Calculated properties

crystal & symmetry & system & method & result \\
\hline
Ru$_2$GeSi & Fm$\bar{3}$m & iron at the ruthenium position, site fraction 1/16 & DFT (r2SCAN) & lattice constant a 5.907 Å; average of the 8 shortest interatomic distances from the doping site 2.517 Å; per-atom volume change ΔV/V$_0$ -0.777 % \\
GdCuCd & P31m & zinc at the copper position (6-fold site), site fraction 1/9 & DFT (PBEsol) & lattice constant a 7.347 Å; length of lattice vector c 3.956 Å; average of the 6 shortest interatomic distances from the doping site 2.721 Å; per-atom volume change ΔV/V$_0$ 0.646 % \\
Ge$_3$N$_4$ (trigermanium tetranitride) & I4$_1$/amd & iron at the germanium position (4-fold site), site fraction 1/12 & DFT (r2SCAN) & lattice constant a 5.822 Å; length of lattice vector c 8.253 Å; average of the 4 shortest interatomic distances from the doping site 1.922 Å; per-atom volume change ΔV/V$_0$ 0.620 % \\
ZrGa2-type TiAl$_2$ & - & vanadium at the aluminum position (site 1 of 3), site fraction 1/24 & DFT (r2SCAN) & lattice constant a 3.923 Å; b-axis lattice constant 12.01 Å; length of lattice vector c 3.999 Å; average of the 12 shortest interatomic distances from the doping site 2.773 Å; per-atom volume change ΔV/V$_0$ -0.104 % \\
SrCuBiSe$_3$ & P$\bar{1}$ & - & DFT (r2SCAN) & lattice constant a 4.129 Å; b-axis lattice constant 8.775 Å; length of lattice vector c 9.021 Å \\
ScRhGe & Pnma & hafnium at the scandium position, site fraction 1/8 & DFT (r2SCAN) & lattice constant a 6.530 Å; b-axis lattice constant 4.099 Å; length of lattice vector c 7.435 Å; average of the 16 shortest interatomic distances from the doping site 3.102 Å; per-atom volume change ΔV/V$_0$ -0.311 % \\
stannite Cu2CdGeSe4 & I-42m & Sb substituting for Se, 1 in 16 & DFT (r2SCAN) & lattice constant a 5.782 Å; length of lattice vector c 11.19 Å; average of the 4 shortest interatomic distances from the doping site 2.592 Å; per-atom volume change ΔV/V$_0$ 1.300 % \\
Ba$_2$NiCu & R3m & - & DFT (r2SCAN) & lattice constant a 4.346 Å; length of lattice vector c 25.30 Å \\
Lu$_2$ZnO$_4$ & C2/m & zirconium at the lutetium position (site 2 of 2), site fraction 1/8 & DFT (PBEsol) & lattice constant a 13.02 Å; b-axis lattice constant 3.462 Å; length of lattice vector c 9.485 Å; average of the 7 shortest interatomic distances from the doping site 2.186 Å; per-atom volume change ΔV/V$_0$ -1.609 % \\
Ca$_2$MgPt$_4$Ge$_3$ & C222 & gold at the platinum position (site 2 of 3), site fraction 1/12 & DFT (r2SCAN) & lattice constant a 6.016 Å; b-axis lattice constant 5.988 Å; length of lattice vector c 10.60 Å; average of the 4 shortest interatomic distances from the doping site 2.570 Å; per-atom volume change ΔV/V$_0$ 1.086 % \\
orthorhombic magnesium germanium nitride & Pna2$_1$ & manganese at the magnesium position, site fraction 1/8 & DFT (r2SCAN) & lattice constant a 5.497 Å; b-axis lattice constant 6.611 Å; length of lattice vector c 5.182 Å; average of the 4 shortest interatomic distances from the doping site 2.109 Å; per-atom volume change ΔV/V$_0$ 0.273 % \\
HgGaSbTe & R3m & selenium at the tellurium position, 25% Se-doped & DFT (r2SCAN) & lattice constant a 4.425 Å; length of lattice vector c 22.12 Å; average of the 4 shortest interatomic distances from the doping site 2.693 Å; per-atom volume change ΔV/V$_0$ -2.113 % \\
Cd7Se5Te2 & I-4m2 & - & DFT (r2SCAN) & lattice constant a 4.434 Å; length of lattice vector c 43.55 Å \\
KNaGe$_2$As$_2$ & P3m1 & - & hybrid DFT (HSE06) & lattice constant a 3.823 Å; length of lattice vector c 12.04 Å; volumetric mass density 3.892 g cm⁻³; mean nearest-neighbour distance 2.750 Å; minimum interatomic distance 2.518 Å \\
VOBr2 & Immm & - & r²SCAN+D3(BJ) & lattice constant a 3.585 Å; b-axis lattice constant 3.644 Å; length of lattice vector c 12.78 Å; volumetric mass density 4.510 g cm⁻³; mean nearest-neighbour distance 2.167 Å; average spacing between neighboring layers 6.390 Å \\
MgSc$_2$Au$_4$In & R$\bar{3}$m & - & DFT (r2SCAN) & lattice constant a 4.726 Å; length of lattice vector c 23.28 Å; volumetric mass density 11.25 g cm⁻³; mean nearest-neighbour distance 2.834 Å; minimum interatomic distance 2.787 Å \\